Computed values

We ran r2SCAN on Ga$_{2}$InRuSc$_{4}$ (R-3m) and found that its Sc–Ru nearest-neighbor distance is 2.72 Å, its Sc–Ga nearest-neighbor distance is 2.79 Å and its Sc–In nearest-neighbor distance is 2.97 Å.
When Rb$_{3}$HSe (Pm-3m) is calculated with r2SCAN+rVV10, the valence-band separation E$_{v1}$ − E$_{v2}$ is 0.00 eV.
When DyPt2In (P63/mmc) is calculated with r2SCAN, the stiffness coefficient c$_{11}$ is 198 GPa, the stiffness coefficient c$_{12}$ is 134 GPa, the stiffness coefficient c$_{13}$ is 98.6 GPa, the stiffness coefficient c$_{33}$ is 183 GPa and the stiffness coefficient c$_{44}$ is 46.4 GPa.
We ran r2SCAN on W$_{4}$Nb$_{5}$ (I4/mmm) and found that its CIELAB lightness L* is 80, its CIELAB a* is 1, its b* coordinate in CIELAB colour space is 2 and its C* value in CIELAB color space is 2.